Calculated properties

- amorphous In-Zn-O with In:Zn = 1:3, Zn atom (bonded to 4 O; 2.38 Å from the defect) at interstitial H (charge -1; as a hydroxyl; nearest metals Zn at 2.2 Å, Zn at 2.4 Å, Zn at 2.4 Å, Zn at 2.4 Å and Zn at 2.4 Å): r2SCAN meta-GGA (remark: not checked against measurements; a learned potential made the glass; it may ionize in a larger cell; metals trap two of the electrons, and in HSE06 such forms are almost never as stable as charge +1; without the cell's charged background, about 0.2 eV higher per unit of positive charge; with the core hole its sign may differ) initial-state Zn 1s binding-energy shift (relative to its element's mean in the defect-free film) 0.06 eV, initial-state Zn 1s binding-energy shift (relative to the same atom without the defect) 0.20 eV
- clean RuAl(110) surface, surface Ru atom (bonded to H, 6 Al and 4 Ru, and to C of the adsorbate; level with the adsorbate-free surface's top heavy atom) beside reacted Sn(NMe2)4 (split into C6H18N3Sn (on Al and Ru) and C2H6N (on Al and Ru)), adsorbate coverage of 1.00 per nm²: RPBE ΔSCF on r2SCAN+rVV10 geometries (remark: its lab check passed, but had no case like this; other products may be lower) core-level Ru 3d5/2 binding-energy shift (relative to the substrate's own line) -0.09 eV
- bare Mo(110), reaction SiMe3(NMe2) → C5H14NSi* + H* (by C-H scission; SiMe3(NMe2) = (dimethylamino)trimethylsilane), 1.12 nm² cell: optB88-vdW//r2SCAN+rVV10 (remark: not checked against measurements) reaction energy (from the separated reactants to the adsorbed products, with the surface annealed) -1.97 eV
- bare monoclinic HfO₂(1̄11) substrate, ordered monolayer of the thiol C7H8S (R-SH → RS* + H*, R = benzyl, H* on a surface anion), molecular coverage 2.29 nm⁻², 1 per periodic cell: rev-vdW-DF2 (remark: this kind of calculation missed its lab check) monolayer thickness (from the uncoated surface's top atom to the molecules', not counting H) 3.6 Å
- monoclinic ZrO2 in P21/c, Rh on Zr's site, net spin 3 μB at charge +2 and 2 μB at charge +1: HISS + one-dimensional multiphonon theory with HSE06 coupling (remark: the same atoms are lower as another defect; the carrier changes its orbital on the way; the host also self-traps holes; other routes probably dominate; such values missed their lab check badly, and real capture can be far faster) direct multiphonon capture cross-section at 300 K (hole capture at charge +1) 5.4e-20 cm²
- isolated neutral Ca–Pd diatomic system, lowest-energy state found, with respect to the isolated atoms: scalar-relativistic r2SCAN (remark: not checked against measurements) interaction energy (1.2 Å apart) 44.03 eV, interaction energy (1.3 Å apart) 26.75 eV, interaction energy (1.4 Å apart) 15.60 eV, interaction energy (1.5 Å apart) 8.461 eV, interaction energy (1.6 Å apart) 3.948 eV, interaction energy (1.8 Å apart) -0.617 eV
- hexagonal Ge₂Nb in P6₂22, #180, r2SCAN-optimized geometry: DFT (PBEsol) mean Fermi velocity 4.03 ×10⁵ m/s
- dehydrated a-SiO₂ (strained, exposed Si sites, 1.4 free OH nm⁻²), Cl atom (bonded to Mo; Cl-Mo 2.30 Å; one of 2 alike) of intact adsorbed MoOCl4, adsorbate coverage of 0.69 per nm²: r2SCAN ΔSCF on r2SCAN+rVV10 geometries (remark: not checked against measurements; one small patch, and a learned potential made the glass; the surface is metastable, as it has a lower form; at best metastable, as a reacted form is lower) initial-state part of the Cl 2p3/2 shift (relative to Cl bonded to Mo in gaseous MoOCl4) 0.54 eV